[r2SCAN] alpha-GaN, Ge_Ga-P_N associate, in the q = +1 charge state (remark: such values missed their lab check): initial-state N 1s binding-energy shift from the perfect crystal (mean over 3 atoms 2.4 Å from the defect's centre) = 0.95 eV
[r2SCAN] beta-Si₃N₄, C_Si center, in the q = 0 charge state (remark: such values missed their lab check): initial-state N 1s binding-energy shift from the perfect crystal (one atom 3.4 Å from the defect's centre) = -0.07 eV, initial-state N 1s binding-energy shift from the perfect crystal (one atom 4.3 Å from the defect's centre) = 0.14 eV
[r2SCAN] wurtzite AlN, Nᵢ-Nᵢ associate, in the q = -2 charge state (remark: such values missed their lab check): initial-state N 1s binding-energy shift from the perfect crystal (one atom 1.3 Å from the defect's centre, the lower in value of 2 sorts there) = -1.20 eV, initial-state N 1s binding-energy shift from the perfect crystal (one atom 1.3 Å from the defect's centre, the higher in value of 2 sorts there) = -0.82 eV, initial-state N 1s binding-energy shift from the perfect crystal (one atom 1.7 Å from the defect's centre) = -1.28 eV, initial-state N 1s binding-energy shift from the perfect crystal (mean over 2 atoms 2.6 Å from the defect's centre) = -1.31 eV, initial-state N 1s binding-energy shift from the perfect crystal (one atom 2.8 Å from the defect's centre) = -0.67 eV, initial-state N 1s binding-energy shift from the perfect crystal (one atom 3.1 Å from the defect's centre) = -1.67 eV
[r2SCAN] sinoite (Si₂N₂O), P_Si center, in the q = -1 charge state (remark: such values missed their lab check): initial-state N 1s binding-energy shift from the perfect crystal (one atom 3.0 Å from the defect's centre) = -0.38 eV, initial-state Si 2p binding-energy shift from the perfect crystal (one atom 3.4 Å from the defect's centre) = -1.77 eV, initial-state O 1s binding-energy shift from the perfect crystal (one atom 3.4 Å from the defect's centre) = -0.60 eV, initial-state N 1s binding-energy shift from the perfect crystal (one atom 3.5 Å from the defect's centre) = -0.92 eV, initial-state Si 2p binding-energy shift from the perfect crystal (one atom 3.6 Å from the defect's centre) = -1.84 eV, initial-state O 1s binding-energy shift from the perfect crystal (one atom 3.9 Å from the defect's centre) = -0.48 eV